Simulation summary

cubic yttrium oxide (No. 206), defect pair of germanium replacing yttrium and calcium replacing yttrium, q = +1, S = 1/2, 6-fold and 6-fold coordinated Y sites with mean O–Y distances of 2.28 and 2.28 Å, approximate C1 symmetry | HSE | total net spin on calcium atoms: 0.00 electrons | total net spin on germanium atoms: 0.00 electrons | total net spin on oxygen atoms: 1.03 electrons | total net spin on yttrium atoms: -0.02 electrons